## alpha-Al₂O₃, O–O defect pair (Oᵢ–Oᵢ), charge 0, atom: Al with 6 O at 1.80 to 2.10 Å, 1.8 Å from the defect
PBEsol ΔSCF on r2SCAN geometries results
remark: such values missed their lab check, which had only other elements
Al 2p core-level binding energy shift from the defect-free crystal: -0.41 eV